At the a collision-limit estimate on r2SCAN-D4//PBE0-D3(BJ) with Lindemann falloff level, the gas-phase reaction RuCl3 → RuCl2 + Cl (remark: not checked against measurements; spin-orbit coupling is treated only roughly) shows a log k upper limit (base 10, k in s⁻¹) at 300 °C and 100 Pa N₂ of -12.0.